DFT results

PBEsol ΔSCF on r²SCAN+rVV10 geometries gives a C atom (in C10H12HfLaO3; bonded to H, 2 C and La; one of 10 alike) of the adsorbed product of the step Hf-O-H* + LaCp3 → Hf-O-La(C5H5)2* + CpH (earlier: HfCl4 binds at O-H and loses Cl as HCl, then H2O replaces the grafted group's Cl with OH, releasing HCl (three times)) on α-cristobalite SiO$_2$(101) slab with single (Q3) silanols at a coverage of 4.9 nm⁻² (0.61 nm⁻² coverage) (remark: not checked against measurements; the product may have lower forms; less sure, as electrons probably drifted into a level that the hole pulls down) a core-level C 1s binding-energy shift (relative to C bonded to H, 2 C and La in gaseous LaCp3) of 0.04 eV.

HSE06 predicts that $\mathrm{Mo_{Al}}$ in α-Al$_2$O$_3$ (space group R-3c) (charge -1, spin 1, about C3 symmetry, nucleus: O with 4 Al at 1.85 to 1.98 Å, 3.8 Å from the atom with the most spin, mean of 3 alike) has an isotropic ¹⁷O hyperfine coupling a of -0.96 MHz, an axial ¹⁷O hyperfine coupling b (A∥ = a + 2b) of -0.22 MHz, a quadrupole coupling eQVzz/h of ¹⁷O of 2.38 MHz, a field-gradient asymmetry η of 0.40 and a net spin on the atom (in its Voronoi cell) of 0.001 electrons.

ωB97M-V/SMD//B3LYP-D4 gives the second transition state in the aqueous cleavage of the Si-H bond of Si(SiH3)2(OH)-H (a cluster model of silicon) by HF2⁻ with NH4⁺ (3 further explicit waters, etchant at 1 mol/L, its parts already together, associative path; at this point: Si-H breaks and H transfer) a Si-H Wiberg bond order (bond to the leaving group) of 0.33, an intrinsic atomic orbital charge on the central Si of 1.01 e and an intrinsic atomic orbital charge on the leaving H of -0.32 e.

HSE06 on r²SCAN+rVV10 geometries predicts that a bilayer of BiTeBr (Br-Bi-Te from the bottom) on BiTeBr (Te-Bi-Br from the bottom) in AbC AcB stacking (stacking notation starts at the bottom, capitals mark anions) (remark: not checked against measurements) has a mean electrostatic potential at the upper layer's atoms minus the lower's of -16.8 mV.

HSE06 ΔSCF on r²SCAN+rVV10 geometries predicts that a C atom (bonded to 3 H and N; C-N 1.52 Å) of intact adsorbed SiMe3(NMe2) on AlN(0001), with three F for every four top Al atoms (coverage 1.00 per nm²) (remark: its lab check passed, but had no case like this; the slab has an unscreened polarization field; the slab's own field lowers the top's lines by roughly 0.55 eV against the substrate's; a bond of the surface opens) has a core-level C 1s binding energy (from the vacuum level of the adsorbate-free surface, calibrated to one measured line) of 290.95 eV.

r²SCAN molecular dynamics gives the recoil ejection of O from the surface of fluorinated anatase TiO2(001), with 4.7 terminal F per nm² (kick along the outward normal to the O atom, which has 3 O-Ti bonds to the surface and lies 1.90 Å below the highest atom, 1.28 nm² cell at 0 K, one trajectory after a recoil of 13.44 eV) a magnetic moment within the O's atomic spheres (at 4.3 fs) of 0.00 μB, a magnetic moment within the O's atomic spheres (at 8.93 fs) of 0.00 μB, a magnetic moment within the O's atomic spheres (at 13.35 fs) of 0.00 μB, a magnetic moment within the O's atomic spheres (at 19.82 fs) of 0.80 μB, a magnetic moment within the O's atomic spheres (at 27.53 fs) of 0.95 μB and a magnetic moment within the O's atomic spheres (at 36.82 fs) of 1.14 μB.

r²SCAN on HSE06 geometries gives $\mathrm{Pt_{Ga}}$ in cubic GaP (charge -2, spin 1/2, about Cs symmetry, nucleus: P with 4 Ga at 2.35 to 2.38 Å, 5.88 Å from the atom with the most spin) a net spin on the atom (in its Voronoi cell) of 0.014 electrons.

r2SCAN predicts that vacancy-mediated Pt diffusion in Ta$_2$C (space group P-3m1) (at a Ta lattice site with a paired Ta vacancy, rich limits bounded by the pure elements or by spontaneously forming vacancies, no competing compounds included) (remark: this method missed its lab check; diffusion in real samples may be far faster) has an activation energy of diffusion with equilibrium vacancies (Ta-rich) of 7.53 eV and an activation energy of diffusion with equilibrium vacancies (C-rich) of 6.44 eV.